{"compound": "m-ZrO2", "system": "C dopant on an O site next to a Nb dopant on a Zr site (C_O–Nb_Zr), charge -2, spin 1/2, on the O site with 4 Zr at a mean 2.21 Å, about C1 symmetry, nucleus: Zr with 7 O at 2.06 to 2.27 Å, 3.46 Å from the atom with the most spin", "method": "PBEsol on HSE06 geometries", "remark": "hardly checked against measurements for such a metal; the isotropic part is numerically unsure by about 3 MHz; the isotropic part lacks core polarization", "isotropic ⁹¹Zr hyperfine coupling a [MHz]": -7.20}
{"compound": "ordered Hf0.5Zr0.5O2", "space_group": "No. 7", "system": "W dopant on a Hf site next to the Zr vacancy (W_Hf–V_Zr), polar orthorhombic phase, Hf and Zr in alternate (001) planes, charge -3, spin 1/2, about C1 symmetry, nucleus: Zr with 7 O at 2.03 to 2.26 Å, 3.75 Å from the atom with the most spin", "method": "r²SCAN on HSE06 geometries", "remark": "hardly checked against measurements for such a metal; the isotropic part is numerically unsure by about 3 MHz; the isotropic part lacks core polarization; in a test radical the isotropic part was over 25% off the all-electron value", "isotropic ⁹¹Zr hyperfine coupling a [MHz]": -6.07}